Ti₂InN MAX phase by r²SCAN+rVV10, from the optical spectrum -> plasma energy of the free electrons 3.41 eV
niobium sulfide (Nb₂S) [C2/m, No. 12] by r²SCAN, from the optical spectrum -> plasma energy of the free electrons 2.65 eV